Computed values

magnesium palladium arsenide Mg₂Pd₉As (P4/mmm, no. 123)
functional: DFT-r2SCAN
ω_p: 4.05 eV
root-mean-square Fermi velocity: 3.49 ×10⁵ m/s
resistivity–mean free path product (ρλ): 12.7 ×10⁻¹⁶ Ω m²
smallest principal plasma frequency: 4.04 eV
highest plasma frequency ω_p in any direction: 4.06 eV
ρ_0λ along the best axis: 11.8 ×10⁻¹⁶ Ω m²

calcium rhodium germanide CaRh₂Ge₂ (I4/mmm, no. 139)
functional: DFT-r2SCAN
principal EFG component V_zz at the Ca site: -2.03 ×10²¹ V/m²
electric field gradient asymmetry η at the calcium nucleus: 0.00
size of the Ca NMR quadrupolar coupling C_Q: 2.00 MHz
highest pure quadrupole resonance frequency of calcium: 0.429 MHz
principal EFG component V_zz at the Rh site: -0.26 ×10²¹ V/m²
electric field gradient asymmetry η at the rhodium nucleus: 0.00